Simulation summary

bare (010) surface of NiSi (space group Pnma, b < a and b < c), N atom (in C8H24N4Ta; bonded to 2 C and Ta; one of 2 alike) of reacted Ta(NMe2)5 (split into C8H24N4Ta (on Ni and Si) and C2H6N (on Ni and Si)), θ = 0.44 nm⁻² by r2SCAN on r2SCAN+rVV10 geometries (remark: the thin slab distorts; the surface is metastable, as it has a lower form; other products may be lower) => Bader charge of N (ground state) -1.25 e, range of the initial-state N 1s shifts over the like atoms (highest less lowest) 0.33 eV
beta-Si3N4 (P63/m), B on Si's site next to Hf on Si's site, charge -1 by DFT (r2SCAN) => Bader charge of N (one atom 3.2 Å from the defect's centre) -2.15 e, Bader charge of Si (mean over 2 atoms 3.4 Å from the defect's centre) 3.09 e, Bader charge of N (one atom 3.6 Å from the defect's centre) -2.32 e, Bader charge of Si (mean over 2 atoms 4.2 Å from the defect's centre) 3.08 e
hexagonal GaN, Ca-F pair (Ca_{Ga}–F_{N}), charge -1, atom: N with 3 Ga at 1.87 to 1.90 Å and 1 Ca at 2.26 Å, 2.3 Å from the defect by DFT (r2SCAN) => Bader charge of N (ground state) -1.65 e, change in the Bader charge of N (from the perfect crystal) -0.04 e
bare cubic TaN(100), distorted, surface N atom (bonded to 5 Ta, and to Ti of the adsorbate; 0.6 Å below the adsorbate-free surface's top heavy atom) beside intact adsorbed TiCl4, coverage 0.65 per nm² by r2SCAN on r2SCAN+rVV10 geometries (remark: the thin slab distorts; the surface is metastable, as it has a lower form) => Bader charge of N (ground state) -1.82 e, Bader charge of N (with the core hole, counting its charge) -1.50 e
GaAs(110) (clean surface), N atom (in H3N2; bonded to H and N, and to Ga of the surface) of the adsorbed product of the step N2H4 → NHNH2* + H* (N2H4 dissociates at a bond to H), θ = 0.74 nm⁻² by r2SCAN on r2SCAN+rVV10 geometries (remark: the product may have lower forms) => Bader charge of N (ground state) -0.89 e, Bader charge of N (with the core hole, counting its charge) -0.85 e, adsorbate's gain of Bader electrons with the core hole (which overstates the charge transfer) 0.43
TiN(111), with a full layer of O in the places of the next N, and H on one O in three, N atom (in C12H35HfN4; bonded to H, 2 C and Hf; donating an H bond to O; one of 3 alike) of reacted Hf(NEtMe)4 (turned into C12H35HfN4 (with H3 from the slab, on O)), coverage 0.62 per nm² by r2SCAN on r2SCAN+rVV10 geometries (remark: an idealized termination; other products may be lower) => Bader charge of N (ground state) -1.29 e, range of the initial-state N 1s shifts over the like atoms (highest less lowest) 0.12 eV
Ru(0001) slab with an ordered (2×2) overlayer of O adatoms in threefold hcp positions (¼ monolayer), N atom (bonded to 2 C and Si, and to Ru of the surface; one of 2 alike) of intact adsorbed SiH2(NMe2)2, θ = 0.99 nm⁻² by r2SCAN on r2SCAN+rVV10 geometries (remark: at best metastable, as a reacted form is lower; a bond of the surface opens) => Bader charge of N (ground state) -1.34 e, Bader charge of N (with the core hole, counting its charge) -1.25 e, adsorbate's gain of Bader electrons with the core hole (which overstates the charge transfer) 0.56, range of the initial-state N 1s shifts over the like atoms (highest less lowest) 0.24 eV
bare Rh(111), N atom (in a molecule with no bond to the surface; bonded to 2 C and Si) of intact adsorbed SiH3(NiPr2), coverage 1.01 per nm² by r2SCAN on r2SCAN+rVV10 geometries (remark: at best metastable, as a reacted form is lower) => Bader charge of N (ground state) -1.55 e
amorphous HfO2 and amorphous SiO2 between TiN(001) electrodes with 1.7 more O per nm², added N atom (bonded to 1 Si at 1.67 Å and 1 Ti at 1.72 Å with an angle of 157°; 2.1 Å into the amorphous SiO2 from the electrode's outer plane) at N on O's site (2.1 Å into the amorphous SiO2 from the electrode's outer plane) in a stack by DFT (r2SCAN) (remark: one small model of the interface; the stack has a lower, rebuilt form) => Bader charge of N (ground state) -1.69 e, gain of electrons on the atom with a core hole (in the bands within about 1 eV of the Fermi level) -0.01
hydroxylated alpha-phase Al2O3 (0001) with 15.3 × 10¹⁴ bridging OH groups per cm², N atom (in a molecule with no bond to the surface; bonded to H, N and C; donating an H bond to O) of intact adsorbed benzotriazole, θ = 0.73 nm⁻² by r2SCAN on r2SCAN+rVV10 geometries => Bader charge of N (ground state) -0.87 e, Bader charge of N (with the core hole, counting its charge) -0.95 e, adsorbate's gain of Bader electrons with the core hole (which overstates the charge transfer) 0.10
BN (F-43m), vanadium (V, which isn't a vacancy) on B's site, charge +2 by DFT (r2SCAN) => Bader charge of N (mean over 4 atoms 1.7 Å from the defect's centre) -1.81 e, Bader charge of B (mean over 11 atoms 2.6 Å from the defect's centre) 2.20 e
bare Ta(110), N atom (bonded to 2 C, and to 2 Ta of the surface) of intact adsorbed pyridine, coverage 0.81 per nm² by r2SCAN on r2SCAN+rVV10 geometries => Bader charge of N (ground state) -1.37 e, Bader charge of N (with the core hole, counting its charge) -1.25 e, adsorbate's gain of Bader electrons with the core hole (which overstates the charge transfer) 0.76
bare Cu(111) surface, N atom (bonded to 2 C and Si, and to Cu of the surface) of intact adsorbed SiH3(NMe2), θ = 1.14 nm⁻² by r2SCAN on r2SCAN+rVV10 geometries => Bader charge of N (ground state) -1.49 e, Bader charge of N (with the core hole, counting its charge) -1.32 e, adsorbate's gain of Bader electrons with the core hole (which overstates the charge transfer) 0.61
wurtzite AlN (P63mc), Hf on Al's site next to Mg on Al's site, charge 0 by DFT (r2SCAN) => Bader charge of N (one atom 1.3 Å from the defect's centre) -2.11 e, Bader charge of N (one atom 2.0 Å from the defect's centre) -2.36 e, Bader charge of N (mean over 2 atoms 2.6 Å from the defect's centre) -2.20 e, Bader charge of Al (mean over 2 atoms 2.7 Å from the defect's centre) 2.40 e, Bader charge of N (mean over 2 atoms 3.1 Å from the defect's centre) -2.37 e, Bader charge of N (one atom 3.4 Å from the defect's centre) -2.20 e
hexagonal Os (No. 194), N on an interstitial site at the deformation-type I2 stacking fault on (0001) by DFT (r2SCAN) => Bader charge of N (on the lowest site in the fault) -1.24 e, distance from N to its nearest atom (on the lowest site in the fault) 2.061 Å, Bader charge of N (far from the fault) -1.12 e, distance from N to its nearest atom (far from the fault) 1.861 Å, relaxation volume (far from the fault) 10.2 Å³
hexagonal titanium silicide Ti5Si3 (No. 193), N at a vacancy trap on the Ti sublattice, energetically most favorable Ti site, N adjacent to 5 Ti by DFT (r2SCAN) => Bader charge of N -1.68 e, Bader volume of N 12.9 Å³
hydroxylated monoclinic HfO2(-111), with 2.3 terminal OH and 2.3 bridging OH per nm², N atom (in C4H12N2Zr; bonded to 2 C and Zr, and to Hf of the surface) of the adsorbed product of the step O-H* + O-Zr(NMe2)3* → (O)2Zr(NMe2)2* + HNMe2 (earlier: Zr(NMe2)4 binds at O-H and loses NMe2 as HNMe2), coverage 0.76 per nm² by r2SCAN on r2SCAN+rVV10 geometries (remark: the product may have lower forms) => Bader charge of N (ground state) -1.29 e, Bader charge of N (with the core hole, counting its charge) -1.21 e, adsorbate's gain of Bader electrons with the core hole (which overstates the charge transfer) 0.26
bare Pt(111) surface, N atom (in FN; bonded to F, and to Pt of the surface) of reacted NF3 (split into FN (on Pt) and 2 × F (on Pt)), θ = 0.94 nm⁻² by r2SCAN on r2SCAN+rVV10 geometries (remark: other products may be lower) => Bader charge of N (ground state) 0.16 e, Bader charge of N (with the core hole, counting its charge) -0.20 e, adsorbate's gain of Bader electrons with the core hole (which overstates the charge transfer) 1.19
hexagonal titanium boride TiB2 (No. 191), interstitial N atom (N_{i}), lowest-energy site, N coordinated by 2 B, host B pushed off lattice sites by DFT (r2SCAN) => Bader charge of N -2.25 e, Bader volume of N 9.3 Å³
OH-terminated m-ZrO2(-111) (4.5 bridging OH nm⁻²), N atom (bonded to 2 C and Ta; one of 5 alike) of intact adsorbed Ta(NMe2)5, θ = 0.75 nm⁻² by r2SCAN on r2SCAN+rVV10 geometries (remark: at best metastable, as a reacted form is lower; a bond of the surface opens) => Bader charge of N (ground state) -1.24 e, Bader charge of N (with the core hole, counting its charge) -1.18 e, adsorbate's gain of Bader electrons with the core hole (which overstates the charge transfer) 0.10, range of the initial-state N 1s shifts over the like atoms (highest less lowest) 0.36 eV